Calculated properties

Na2Nb2(P2O7)3(0001) surface (space group No. 176), a half-occupied layer of Na termination above Nb, from the bulk band edges by HSE06 -> IP 7.92 eV
double perovskite La2NiRuO6(111) surface, 4 O termination above O, from the bulk band edges by r²SCAN -> IP 4.51 eV
Na3La2(BO3)3(010) surface (space group No. 38), LaB termination above O, from the bulk band edges by HSE06 -> IP 4.77 eV
Sr3SiO (space group Pnma), (010) surface, ending in half a plane of Sr over SrSi, from the bulk band edges by HSE06 -> IP 2.25 eV
BaBiO2I(130) surface (space group No. 63), BaBiO2I termination above BaBiO2I, from the bulk band edges by r²SCAN -> IP 5.32 eV
Zn2PN3 (space group Cmc21), (110) surface, ending in half a plane of Zn over N, from the bulk band edges by HSE06 -> IP 6.42 eV
CaLa2MoO6 (space group P21/c), (010) surface, ending in O over O and LaO, from the bulk band edges by r2SCAN+U -> IP 4.19 eV
ordered Sr0.5Ca1.5Sn(010) surface (space group No. 26), Sr termination above Sn, from the bulk band edges by HSE06 -> IP 2.51 eV
La3Ta2N5Se2(103) surface (space group No. 139), a half-occupied layer of La termination above Se, from the bulk band edges by HSE06 -> IP 5.05 eV
ordered CdTe0.75S0.25(100) surface (space group No. 25), Cd2Te2 termination above Cd2TeS, from the bulk band edges by HSE06 -> IP 5.82 eV
Mn2FeWO6 (space group P1), (001) surface, ending in Fe over 3 O, from the bulk band edges by HSE06 -> IP 5.03 eV
Ba2ErCl7(010) surface (space group No. 14), Cl termination above Ba, from the bulk band edges by r2SCAN+rVV10 (remark: 4f levels left out) -> IP 7.23 eV